First-principles data

Formula	Space group	Theory	ΔHf [eV/atom]	experiment
tetragonal Ba3Sc10Ru8	P4/mmm, tetragonal	r²SCAN	-0.44	-
monoclinic Ti8MoC6Sb2	Pc, monoclinic	r²SCAN	-0.81	-
hexagonal Re10OsC3N2	P-6m2, hexagonal	r²SCAN	-0.07	-
orthorhombic Sr3PdO4	Pmmm, orthorhombic	r²SCAN	-2.44	-
orthorhombic Ba2SiS4	Pnma, orthorhombic	r²SCAN	-1.89	-
orthorhombic Re9Al8Si10	Pmm2, orthorhombic	r²SCAN	-0.49	-
orthorhombic Sr2HfTe4	Pbam, orthorhombic	r²SCAN+rVV10	-1.50	-
orthorhombic Hf2Re	Cmcm, orthorhombic	r²SCAN	-0.27	-
tetragonal TiFeCo2	P4/mmm, tetragonal	r²SCAN	-0.26	-
CaIn2O4	Fd-3m	HSE06	-2.04	-
K2O	R-3m	HSE06+D3	-1.01	K2O (cubic, Fm-3m): formation enthalpy -363.2 kJ/mol (298.15 K)
PbDyCuSe3	Pnma	r²SCAN	-1.19	-